Simulation summary

crystal; space group; system; theory; remark; result
dimagnesium iron hexahydride (Mg2FeH6); No. 225; neutral point defect V_Mg, 36 atoms/cell; LDA; -; "net spin moment of the cell 2 μB; largest spin moment on one atom 0.501 μB"
Al3Sc2YN6; No. 164; point defect Cd_Sc, 1 out of 8; PBEsol; doubtful; "net spin moment of the cell 0.356 μB; largest spin moment on one atom 0.049 μB"
aluminium oxide (Al2O3); No. 6; point defect N_O (site 8 of 9), 1 out of 18; PBEsol; -; "net spin moment of the cell 1 μB; largest spin moment on one atom 0.582 μB"
ordered Ba0.5Sr0.5FeO3; No. 123; neutral point defect V_Ba, 40 atoms/cell; AM05; doubtful; net spin moment of the cell 29.6 μB
SnBi4S7; P-3m1; As substituting for S (site 2 of 4), 1 in 21; optB86b-vdW; doubtful; "net spin moment of the cell 0.489 μB; largest spin moment on one atom 0.094 μB"
Cd2HgS3; P63mc; neutral Cd vacancy (site 2 of 2), 36-atom cell; vdW-DF-cx; doubtful: the moment doesn't fit the electron count, so bands are partly filled on this k-mesh; "net spin moment of the cell 0.751 μB; largest spin moment on one atom 0.136 μB"
Ca5CoO6; C2/m; neutral H interstitial, 36-atom cell; r2SCAN; -; "net spin moment of the cell 8 μB; largest spin moment on one atom 2.662 μB"
AgCuF6; R-3; Zn substituting for Cu, 1 in 4; PBEsol; doubtful: two programs disagree under PBEsol; net spin moment of the cell 1 μB
RaFeTeO6; P312; neutral Fe interstitial, 27-atom cell; SOGGA11; -; "net spin moment of the cell 12.07 μB; largest spin moment on one atom 3.211 μB"
ordered AgIn0.5Ga0.5SeTe; No. 5; point defect Sb_Se, 1 out of 8; r2SCAN; -; "net spin moment of the cell 1 μB; largest spin moment on one atom 0.243 μB"
Si2CN4; No. 41; point defect Mn_Si, doped with 25% manganese; PBEsol; -; net spin moment of the cell 3 μB
Sr2TeBr2; R-3m; neutral H interstitial, 35-atom cell; rVV10; -; "net spin moment of the cell 1 μB; largest spin moment on one atom 0.302 μB"
defect chalcopyrite manganese selenogallate; -; point defect Ge_Ga (site 2 of 2), doped with 25% germanium; LAK; -; "net spin moment of the cell 9.002 μB; largest spin moment on one atom 4.337 μB"
Cu3Au-type Ni3Mn; -; point defect Mo_Ni, doped with 16.7% molybdenum; r2SCAN+rVV10; doubtful; "net spin moment of the cell 7.394 μB; largest spin moment on one atom 3.313 μB"
LiCoPO4; C2/c; neutral Co-on-Li antisite, 42-atom cell; GAM; -; "net spin moment of the cell 20 μB; largest spin moment on one atom 2.591 μB"
FeCu2SiSe4; No. 42; point defect Al_Si, 1 out of 4; HSE06; doubtful; "net spin moment of the cell 0.000 μB; largest spin moment on one atom 3.449 μB"